{"compound": "amorphous In-Ga oxide (In:Ga = 1:1)", "system": "In atom (bonded to 5 O; 3.64 Å from the defect) at an O vacancy with one H 2.4 Å away (charge -1; as H on metal; the missing O was bonded to 1 In and 2 Ga; the metals nearest to the vacant site are Ga at 1.3 Å, In at 1.9 Å, Ga at 2.2 Å, Ga at 3.6 Å and In at 3.6 Å)", "method": "r2SCAN", "remark": "such values missed their lab check, which had only other elements; a learned potential made the glass; metals trap two of the electrons, and in HSE06 such forms are almost never as stable as charge +1", "C_Q (e²qQ/h) of ¹¹⁵In [MHz]": -226, "η (EFG)": 0.77}
{"compound": "rutile stannic oxide", "system": "substitutional Sc on the Sn site, charge 0, spin 1/2, about Cs symmetry, nucleus: Sn with 6 O at 2.04 to 2.07 Å, 4.71 Å from the atom with the most spin", "method": "HSE06", "remark": "the isotropic part lacks core polarization", "isotropic ¹¹⁹Sn hyperfine coupling constant A_iso [MHz]": 12.7, "A_dip(¹¹⁹Sn) (A∥ = A_iso + 2A_dip) [MHz]": 0.27}
{"compound": "In2O3 with an amorphous structure", "system": "O atom (bonded to 4 In; 3.07 Å from the defect) at an O vacancy (charge 0; the missing O was bonded to 4 In; nearest metals In at 1.7 Å, In at 2.0 Å, In at 2.3 Å, In at 2.7 Å and In at 3.4 Å)", "method": "LAK on r2SCAN geometries", "remark": "such values missed their lab check; a learned potential made the glass", "electric quadrupole coupling constant C_Q of the O-17 nucleus [MHz]": 2.37}
{"compound": "beta-silicon nitride", "space_group": "P6_3/m", "system": "complex formed by substitutional Ti on the Si site and a vacant N site, at the N site with 3 Si neighbors (average distance 1.73 Å), spin moment 0 μB in the +1 charge state and 1 μB in the 0 charge state", "method": "HISS", "remark": "such barriers missed their lab check, and real ones can be far lower", "classical hole capture barrier at charge 0 from the configuration coordinate diagram [eV]": 0.57, "Marcus activation energy for hole capture by the defect in charge state 0 [eV]": 0.53}
{"compound": "anatase-phase TiO2 (space group I41/amd) with 0.781% of the O atoms replaced by H (4.6×10²⁰ cm⁻³)", "system": "non-SOC calculation, ordered array of neutral impurities, host at its undoped r2SCAN lattice constants", "method": "r2SCAN", "remark": "not checked against measurements", "number of free electrons donated by each dopant atom": 1}
{"compound": "pristine (0001) facet of Ti", "system": "ordered monolayer of the phosphonic acid C18H39O3P (R-PO(OH)2 → RPO3H* + ½ H2, R = octadecyl)", "method": "BEEF-vdW on rev-vdW-DF2 geometries", "remark": "not checked against measurements; r2SCAN+rVV10's magnetism here may be an artefact; a small difference, which magnifies errors; at one density or more, without spin, though the layer may be magnetic; at one density or more, a packing that reacted further is lower, so the layer may not last", "differential reaction energy per molecule from 3.85 to 4.49 molecules/nm² (negative = favorable) [eV]": -6.0}
{"compound": "polar orthorhombic (Pca21) Hf0.5Zr0.5O2 with Zn on 6.25% of the cation sites and W on 6.25% of the cation sites", "system": "stress-free, one quasi-random Hf14Zr14Zn2W2O64 cell", "method": "r2SCAN", "remark": "not checked against measurements", "Hill-averaged bulk modulus [GPa]": 186, "GH [GPa]": 98}
{"compound": "SiH3SiHSiH3 adsorbed on Si-terminated TaSi2(10-12) precovered with 9.2 Cl per nm²", "system": "1.53 nm² cell", "method": "r2SCAN+rVV10//rev-vdW-DF2", "remark": "the same calculation in rev-vdW-DF2 missed its lab check on clean surfaces; the surface itself rearranges; the layer rearranges into a higher form than its reference, and a lower one may exist; the layer has a lower arrangement that the search missed; may include a further rebuilding of the surface; the layer is metastable", "formation energy relative to SiH4(g) and H2(g) [eV]": 0.66}
{"compound": "Rh atom dissolved interstitially in amorphous AlN", "system": "EF − E_VBM = Eg/2", "method": "PBEsol on r2SCAN geometries", "remark": "not checked against measurements; a learned potential made the glass; no lower charge was tried", "charge state with the lowest formation energy [e]": -1}
{"compound": "InGaZnO4 with an amorphous structure", "system": "In atom (bonded to 5 O and 1 H; to 6 O without the defect; 1.90 Å from the defect) at interstitial H (charge -1; as H on metal; nearest metals Zn at 1.6 Å, In at 1.9 Å, Zn at 2.5 Å, Ga at 3.5 Å and Ga at 3.5 Å)", "method": "LAK on r2SCAN geometries", "remark": "such values missed their lab check, which had only other elements; a learned potential made the glass; usually not the lowest form at this charge", "C_Q (e²qQ/h) of ¹¹⁵In [MHz]": 54}
{"compound": "amorphous indium zinc oxide with an atomic In:Zn ratio of 2:1", "system": "O atom (neighbours Zn at 1.89 Å (which has 4 O), In at 2.16 Å (6 O), In at 2.21 Å (6 O)), defect-free quenched configuration #6, spectral broadening 1 eV, measured ZnO peak used as the energy calibration standard", "method": "r2SCAN with half a core hole", "remark": "such values missed their lab check; a learned potential made the glass", "oxygen K-edge XAS onset (0.25 Mb cross-section threshold) [eV]": 530.76, "center of gravity of the O K-edge absorption from 528 to 548 eV [eV]": 538.43, "photon energy of the 1st of 3 absorption maxima at the oxygen K edge [eV]": 533.0, "energy of the 2nd of 3 peaks in the O K-edge XANES [eV]": 536.8, "O K-edge XANES peak position (peak 3 of 3) [eV]": 541.3}
{"compound": "amorphous indium zinc oxide with an atomic In:Zn ratio of 5:1", "system": "In atom (neighbours O at 2.09, 2.15, 2.21, 2.24, 2.26 and 2.45 Å; nearest metal In at 3.15 Å; 2.52 Å from the defect) at an O vacancy (charge +2; the missing O was bonded to 3 In; nearest metals In at 2.3 Å, In at 2.5 Å, In at 3.2 Å, In at 3.6 Å and In at 3.7 Å)", "method": "HSE06 on r2SCAN geometries", "remark": "such values missed their lab check, which had only other elements; a learned potential made the glass; includes a lasting rearrangement of the glass", "C_Q (e²qQ/h) of ¹¹⁵In [MHz]": 339, "η (EFG)": 0.16}
{"compound": "interstitial H in amorphous In-Ga-Sn oxide (In:Ga:Sn = 4:1:1)", "system": "155-atom sample no. 4, Fermi level at the conduction band minimum, against ½H2", "method": "r2SCAN", "remark": "a learned potential made the glass; not checked against measurements; includes a lasting rearrangement of the glass", "lowest formation energy over all sites for a hydroxyl next to two trapped electrons at charge -1 [eV]": 0.80}
{"compound": "HCOOH adsorbed on Ir(111) precovered with 1.2 (EtCp) per nm²", "system": "1.61 nm² cell", "method": "r2SCAN+rVV10//rev-vdW-DF2", "remark": "the same calculation in rev-vdW-DF2 missed its lab check on clean surfaces", "adsorption energy E_ads (negative = bound) [eV]": -0.85}
{"compound": "amorphous In-Ga-Zn-O (In:Ga:Zn = 3:1:1)", "system": "O atom (bonded to 3 In and 1 Ga at 2.03 to 2.26 Å), melt-quench model no. 6, without defects", "method": "LAK on r2SCAN geometries", "remark": "such values missed their lab check; a learned potential made the glass", "electric quadrupole coupling constant C_Q of the O-17 nucleus [MHz]": -1.14}
{"compound": "third intermediate in the aqueous cleavage of the Sn-O bond of SnF3-OSi(OH)3 (a cluster model of a silicate of Sn) by HF2⁻", "system": "3 further explicit waters, etchant at 1 mol/L, a path on which the metal first binds the new group; at this point: with the bond whole and a new group other than water on the metal", "method": "ωB97M-V/SMD//B3LYP-D4", "WBI of the Sn–O bond to the leaving group": 0.37, "IAO charge on the central Sn atom [e]": 2.14, "IAO atomic charge on the departing O atom [e]": -0.89}
{"compound": "interstitial O near the interface of amorphous HfO2 on amorphous InGaZnO4", "system": "0.7 Å into the amorphous InGaZnO4 from interface 1, bonded to 1 In + 1 O at charge +1, bonded to 1 Ga + 1 In + 1 Zn at charge -2", "method": "r2SCAN", "remark": "one site in one model; includes a wider rearrangement of the stack; the defect moves or rebonds away from this site; not converged with the cell's size; its depth differs with its charge; the same calculation in HSE06 missed its lab check", "effective Hubbard correlation energy U of the defect at charge -1 [eV]": -0.58}
{"compound": "fully OH-terminated Si(111) surface", "system": "recoil ejection of Si from the surface, one trajectory following a 13.62 eV push of Si directly away from the surface along its normal, 4 Si-Si bonds holding it, 2.92 Å beneath the uppermost atom, 1.15 nm² cell at 0 K", "method": "r2SCAN molecular dynamics", "Si kinetic energy perpendicular to the surface at 5.67 fs [eV]": 12.30, "Si kinetic energy perpendicular to the surface at 11.76 fs [eV]": 10.22, "Si kinetic energy perpendicular to the surface at 17.34 fs [eV]": 8.31, "Si kinetic energy perpendicular to the surface at 25 fs [eV]": 6.06, "Si kinetic energy perpendicular to the surface at 33.74 fs [eV]": 4.88, "Si kinetic energy perpendicular to the surface at 42.36 fs [eV]": 3.96}
{"compound": "the reaction Ni(acac)2(g) + 16 H2O(g) → Ni(s) + 10 CO2(g) + 23 H2(g)", "system": "acac: acetylacetonate", "method": "CCSD(T) with measured sublimation enthalpies", "298 K reaction enthalpy [eV]": 7.62}
{"compound": "Ru(CH3O)F4 + CH3OH → Ru(CH3O)2F3 + HF protolysis transition state in the gas phase", "system": "reaction path with 2S+1 = 2", "method": "ωB97X-D3(BJ)", "remark": "spin-contaminated", "imaginary-mode wavenumber (magnitude) [1/cm]": 475, "total Hirshfeld charge of the reactant 1 fragment [e]": -0.06, "net unpaired spin population on the atoms from the first reactant": 0.96}
{"compound": "zinc-blende GeSi", "space_group": "F-43m", "system": "substitutional Rh on the Ge site, modeled as ordered, uncharged defects at 1E20/cm³, 1 unpaired e⁻ each", "method": "r2SCAN + T-matrix and Boltzmann transport", "remark": "this method missed its lab check; leaves out scattering by the defect's spin or reorientation; rough, as its electronic state depends on the k-points; the real, disordered material conducts heat much less well", "average inverse relaxation time for phonon-defect scattering at 0.5 THz (force-constant change ΔK only) [ns⁻¹]": 0.26, "average inverse relaxation time for phonon-defect scattering at 1 THz (force-constant change ΔK only) [ns⁻¹]": 8.0, "average inverse relaxation time for phonon-defect scattering at 1.5 THz (force-constant change ΔK only) [ns⁻¹]": 260, "average inverse relaxation time for phonon-defect scattering at 2 THz (force-constant change ΔK only) [ns⁻¹]": 120, "average inverse relaxation time for phonon-defect scattering at 3 THz (force-constant change ΔK only) [ns⁻¹]": 59, "average inverse relaxation time for phonon-defect scattering at 4 THz (force-constant change ΔK only) [ns⁻¹]": 64}
{"compound": "gallium antimonide", "space_group": "F-43m", "system": "Sb primary knock-on atom (PKA), [-0.2 -1 -0.57] recoil in a 144-atom cell at 0 K, 4-fold Ga coordination, launched 29° from the vector to a bonded neighbour, initial line of flight passing 1.3 Å from the Ga atom 2.3 Å ahead", "method": "r2SCAN molecular dynamics", "peak kinetic energy of any non-PKA atom (6.91 eV recoil) [eV]": 2.5, "peak kinetic energy of any non-PKA atom (8.29 eV recoil) [eV]": 3.0, "peak kinetic energy of any non-PKA atom (9.95 eV recoil) [eV]": 3.5, "peak kinetic energy of any non-PKA atom (11.9 eV recoil) [eV]": 4.2, "peak kinetic energy of any non-PKA atom (13.1 eV recoil) [eV]": 4.6, "peak kinetic energy of any non-PKA atom (14.3 eV recoil) [eV]": 4.9}
{"compound": "vanadium trialuminide", "space_group": "I4/mmm", "system": "D0₂₂, shear (001)/[010], all other stress components relaxed", "method": "RPBE", "remark": "past the first instability in r2SCAN", "true shear stress τ at γ = 24.5% [GPa]": 15.7, "true shear stress τ at γ = 26.4% [GPa]": 15.9, "true shear stress τ at γ = 28% [GPa]": 15.8, "true shear stress τ at γ = 28.9% [GPa]": 15.5, "true shear stress τ at γ = 29.8% [GPa]": 15.1}
{"compound": "diniobium nitride", "space_group": "P-31m", "system": "C diffusing interstitially, ground state C on a N site with the N kicked out, highest saddle point for in-plane migration in (001), C coordinated by 6 Nb", "method": "r2SCAN", "ħω of C (softer of two modes perpendicular to the path, fixed host) [meV]": 47, "upper local-mode energy ħω_⊥ of carbon transverse to the path (frozen host) [meV]": 117}